Calculated properties

DFT-PBEsol predicts that ZnMgO2 in #12 has an a-axis lattice constant of 9.951 Å, a lattice parameter b of 3.002 Å, a unit-cell edge length c of 5.183 Å, a calculated density of 5.301 g/cm3 and an avg. NN distance rNN of 2.108 Å.
DFT-PBEsol predicts that AlIn3Cu4O8 in #12 (+0.75% biaxial strain in the (001) plane) has an a-axis lattice constant of 11.69 Å, a lattice parameter b of 3.205 Å, a unit-cell edge length c of 11.12 Å, a calculated density of 6.090 g/cm3, an avg. NN distance rNN of 1.905 Å and a min. Cu–1NN distance of 1.818 Å.